Simulation summary

compound; space group; system; functional; remark; ΔE (true interstitial − most stable form, on a host atom's site) [eV]
Ta₅N₆; P6₃/mcm; zirconium interstitial migration; DFT-r2SCAN; "not checked against measurements; the ideal crystal is unstable in this method"; 0.24